At the r2SCAN+D4 level, a neutral missing S atom (V_S) (site 2 of 4) in Zn4HgS4Se (Cm) (pure-element reservoirs, 30-atom supercell) shows a defect formation energy of 1.14 eV. At the DFT (r2SCAN) level, Pd5Au2Te (I4/mmm) shows an energy of formation of -0.17 eV/atom. According to BEEF-vdW, Ca5Sr2Ba5 (C2/m) has a density of states within about 0.4 eV of the Fermi level of 1.488 states/eV per atom. At the DFT (r2SCAN) level, Al2GaSc4N7 (Cm) shows a lattice constant a of 13.46 Å, a lattice constant b of 3.071 Å and a lattice constant c of 7.537 Å. According to HISS+SOC, Rh5LuLaB4 (Fmm2) (remark: doubtful: it includes the strain energy of another functional's geometry) has an energy of mixing from La2Rh5B4 and Lu2Rh5B4 in the Fmmm structure of 14.89 meV/atom. According to MACE-MPA-0 (machine-learned potential), a neutral missing Sc atom (V_Sc) (13-fold site) in Sc8Se (P-62m) (Se-rich case, periodic cell with 27 atoms) has a defect formation energy of 1.42 eV. According to hybrid DFT (HSE06), a neutral I vacancy (2-fold site) in Zr6CI12 (R-3) (38-atom cell) has a mean outward shift of the defect site's first shell of neighbours of 0.023 Å and a largest shift of a host atom of 0.157 Å. At the WC level, the Ni3PdCo3(100) surface (I4mm) (3.8 Å slab) shows a net moment of 1.19 μB/atom.